DFT results

According to r2SCAN ΔSCF on HSE06 geometries, a Hf atom (bonded to 5 O at 1.91 to 2.38 Å; 1.3 Å into the amorphous HfO2 from the interface) in a stack of simulation model 2 of a non-crystalline HfO2 layer over non-crystalline SiO2 (remark: atoms' shifts narrowly missed their lab check; one small model of the interface; the frozen core made Hf's shifts 21% too large in test molecules) has a Hf 4f core-level shift with respect to the mean binding energy in the a-HfO2 interior of 0.17 eV.